Computed values

MgSnF4 in #2, mobile holes (h⁺)
functional: HSE06 + spin-orbit coupling
thermoelectric power at 600 K and a carrier density of 1e+18 cm⁻³: 685 μV K⁻¹
thermoelectric power at 600 K and a carrier density of 1e+19 cm⁻³: 487 μV K⁻¹
thermoelectric power at 600 K and a carrier density of 1e+20 cm⁻³: 290 μV K⁻¹
thermoelectric power at 600 K and a carrier density of 1e+21 cm⁻³: 105 μV K⁻¹

HgZnTe2 in P-4m2, holes
functional: HSE06 + spin-orbit coupling
thermoelectric power at 600 K and a carrier density of 1e+18 cm⁻³: 504 μV K⁻¹
thermoelectric power at 600 K and a carrier density of 1e+19 cm⁻³: 317 μV K⁻¹
thermoelectric power at 600 K and a carrier density of 1e+20 cm⁻³: 160 μV K⁻¹
thermoelectric power at 600 K and a carrier density of 1e+21 cm⁻³: 52 μV K⁻¹